Computed values

| Crystal | Case | Functional | Remark | Energy of the pair of substitutional Cl and a vacancy on Ir sites above the most stable state of Cl there [eV] |
|---|---|---|---|---|
| Cl diffusion along the coincidence interface of Ir(111) with bcc Ta(110) | matched at 6:5 surface cells, rotated by 19.5°, Ta strained by 0.8% and -1.3% | r2SCAN meta-GGA | this method missed its lab check; an idealized interface; metastable, as the host can rebuild around the defect | 0.00 |